{"compound": "D88 Zr5Si3", "method": "DFT (r2SCAN)", "mass density [g/cm³]": 5.82, "energy relative to the most stable decomposition products [meV/atom]": 22, "crystal binding energy relative to isolated atoms [eV atom⁻¹]": 6.17, "total density of states (TDOS) at EF [per eV per atom]": 0.37, "measured": "density = 6 g/cm³ (Mn5Si3 type)"}
{"compound": "AuPt", "space_group": "P4/nmm, No. 129", "method": "DFT (r2SCAN)", "mass density [g/cm³]": 19.90, "energy relative to the most stable decomposition products [meV/atom]": 31, "crystal binding energy relative to isolated atoms [eV atom⁻¹]": 4.52, "total density of states (TDOS) at EF [per eV per atom]": 0.84}
{"compound": "Cu2KS2", "space_group": "Pnnm, No. 58", "method": "rev-vdW-DF2", "mass density [g/cm³]": 3.34, "energy relative to the most stable decomposition products [meV/atom]": 69, "total density of states (TDOS) at EF [per eV per atom]": 0.45}
{"compound": "Ca4ICl3F4", "space_group": "P4mm, No. 99", "method": "vdW-DF3-opt2", "mass density [g/cm³]": 3.33, "energy relative to the most stable decomposition products [meV/atom]": 26}
{"compound": "Rb2AgSbCl6", "space_group": "Fm-3m", "method": "r2SCAN+rVV10", "mass density [g/cm³]": 3.48, "energy relative to the most stable decomposition products [meV/atom]": 17, "crystal binding energy relative to isolated atoms [eV atom⁻¹]": 3.07}
{"compound": "YAgS2", "space_group": "Fd-3m, No. 227", "method": "DFT (r2SCAN)", "mass density [g/cm³]": 5.00, "energy relative to the most stable decomposition products [meV/atom]": 44, "crystal binding energy relative to isolated atoms [eV atom⁻¹]": 4.75}
{"compound": "NiWSiP", "space_group": "P63mc, No. 186", "method": "DFT (PBE)", "mass density [g/cm³]": 9.08, "energy relative to the most stable decomposition products [meV/atom]": 99, "crystal binding energy relative to isolated atoms [eV atom⁻¹]": 5.66, "total density of states (TDOS) at EF [per eV per atom]": 0.45}
{"compound": "LiSc3O4", "space_group": "Pm-3m", "method": "DFT (PBEsol)", "mass density [g/cm³]": 4.20, "total density of states (TDOS) at EF [per eV per atom]": 0.20}